GeSe2 in non-crystalline form, reaction Ge-Se + HCl → Ge-Cl + H-Se of one molecule with one Ge-Se bond, for one 2.5 Å Ge–Se bond chosen for its low-energy transition state, attacked Ge coordinated by 3 Se, leaving Se by 2 Ge, Ge–Se–Ge angle 93°
functional: transition-state theory on r2SCAN+rVV10
remark: not checked against measurements; a learned potential made the glass; no tunnelling or back reaction
log10 prefactor (s⁻¹, incl. ZPE term, 25 °C): 12.1
log10 of the reaction rate constant k in s⁻¹ at 400 °C, starting from the molecular precursor state beside the bond: 6.5
log₁₀ of the pseudo-first-order rate constant per bond in s⁻¹, in equilibrium with gas at 1 bar and 400 °C: 3.5
log10 prefactor (s⁻¹, incl. ZPE term, 400 °C): 11.5
log10 of the reaction rate constant k in s⁻¹ at 900 °C, starting from the molecular precursor state beside the bond: 8.5
log₁₀ of the pseudo-first-order rate constant per bond in s⁻¹, in equilibrium with gas at 1 bar and 900 °C: 4.5

organosilicate glass (SiCOH) with one methyl group to each Si (modelled as Si22C22O33H66), reaction Si-CH3 + H2S → Si-SH + CH4 of one molecule with one Si-CH3 bond, at one 1.84 Å bond picked as typical, with the attacked Si bonded to O at 1.62, O at 1.63, O at 1.63 and C at 1.84 Å, and the leaving C to 3 H and 1 Si at angles of 111°, 111° and 111° to the bond
functional: transition-state theory on r2SCAN+rVV10
remark: not checked against measurements; the glass is a bond-switching model; no tunnelling or back reaction
log10 prefactor (s⁻¹, incl. ZPE term, 25 °C): 12.7
log10 of the reaction rate constant k in s⁻¹ at 400 °C, starting from the molecular precursor state beside the bond: -7.0
log₁₀ of the pseudo-first-order rate constant per bond in s⁻¹, in equilibrium with gas at 1 bar and 400 °C: -12.5
log10 prefactor (s⁻¹, incl. ZPE term, 400 °C): 12.2
log10 of the reaction rate constant k in s⁻¹ at 900 °C, starting from the molecular precursor state beside the bond: 1.0
log₁₀ of the pseudo-first-order rate constant per bond in s⁻¹, in equilibrium with gas at 1 bar and 900 °C: -4.8